DFT results

With DFT (r2SCAN), we obtain for rhenium dinitride (C2/m, #12) a density of 13.10 g/cm3, an energy relative to the most stable decomposition products of 109 meV per atom, a cohesive energy (E_coh) of 5.65 eV per atom and a density of states at the Fermi level of 0.19 per eV per atom.
With r²SCAN+rVV10, we obtain for SnAlCo₂Fe₂NbZr (P4̄m2, #115) a density of 8.14 g/cm3, an energy relative to the most stable decomposition products of 116 meV per atom, a cohesive energy (E_coh) of 5.26 eV per atom and a density of states at the Fermi level of 0.31 per eV per atom.
Calculations on GaFe₂RbCs₂O₆ (P2₁, #4) with DFT (r2SCAN) yield a density of 4.88 g/cm3, an energy relative to the most stable decomposition products of 14 meV per atom and a cohesive energy (E_coh) of 4.46 eV per atom.
With DFT (r2SCAN), we obtain for NiLa₂ (Pnma, #62) (spin-restricted) a density of 6.91 g/cm3, a cohesive energy (E_coh) of 4.38 eV per atom and a density of states at the Fermi level of 0.95 per eV per atom.
With DFT (r2SCAN), we obtain for SnGe5Si (P2221) a density of 5.06 g/cm3, an energy relative to the most stable decomposition products of 27 meV per atom and a cohesive energy (E_coh) of 3.88 eV per atom.
Calculations on VNb₂N₃ (P6₃/mmc, #194) with DFT (r2SCAN) yield a density of 7.54 g/cm3, an energy relative to the most stable decomposition products of 41 meV per atom, a cohesive energy (E_coh) of 6.62 eV per atom and a density of states at the Fermi level of 0.07 per eV per atom.
Calculations on Cu₃LuO₄ (Pm3̄n, #223) with r²SCAN+U yield a density of 8.25 g/cm3 and a density of states at the Fermi level of 0.221 per eV per atom.
Calculations on Ni2CrS4 (Imma) with DFT (r2SCAN) yield a density of 4.43 g/cm3, an energy relative to the most stable decomposition products of 20 meV per atom, a cohesive energy (E_coh) of 4.19 eV per atom and a density of states at the Fermi level of 0.36 per eV per atom.
Calculations on MnTi₆Ge (P4̄m2, #115) with DFT (r2SCAN) yield a density of 5.33 g/cm3, an energy relative to the most stable decomposition products of 40 meV per atom, a cohesive energy (E_coh) of 4.64 eV per atom and a density of states at the Fermi level of 0.89 per eV per atom.
Calculations on ZnSr₄O₅ (Pnma, #62) with DFT (r2SCAN) yield a density of 5.03 g/cm3, an energy relative to the most stable decomposition products of 73 meV per atom and a cohesive energy (E_coh) of 4.93 eV per atom.
With DFT-PBEsol, we obtain for CrBeN₂ (R3m, #160) a density of 4.93 g/cm3 and an energy relative to the most stable decomposition products of 13 meV per atom.
Calculations on MnP-type PdSi (Pnma) (no spin) with DFT (r2SCAN) yield a density of 7.56 g/cm3, a cohesive energy (E_coh) of 4.89 eV per atom and a density of states at the Fermi level of 0.249 per eV per atom. Experiment gives PdSi (Pnma) a density of 7.69 g/cm³.